Q: What does r2SCAN give for a dilute Ca impurity in CoMn₂Sn (space group Imm2) (remark: it replaces Co)?
A: The heat of solution at saturation is 2.41 eV and the change of volume is 21.4 Å³ per solute atom.

Task: estimate the r²SCAN with HSE06 band edges result for Pr on Al's site in AlN (space group F-43m) (remark: 4f levels left out).
Answer: transition level above valence band (+1/0) 1.04 eV and transition level below conduction band (+1/0) 3.52 eV